First-principles data

[GGA-PBE] B2 NiAl (Pm-3m, #221): elastic stiffness coefficient c44 = 117.3 GPa, Hill-averaged Poisson ratio = 0.304, isotropic aggregate VP = 6.588 km s⁻¹, aggregate shear-wave velocity VS = 3.496 km s⁻¹, Debye temperature (elastic) = 506.6 K [lab value: C44 116.8 GPa (single crystal), Poisson's ratio 0.313 (298 K)]
[PET-OMAD-S (machine-learned potential)] Al3SbAs2 (I-4m2, #119): elastic stiffness coefficient c44 = 42.77 GPa, Hill-averaged Poisson ratio = 0.273, empirically predicted hardness HV = 4.890 GPa, isotropic aggregate VP = 5.138 km s⁻¹, aggregate shear-wave velocity VS = 2.873 km s⁻¹, Debye temperature (elastic) = 326.2 K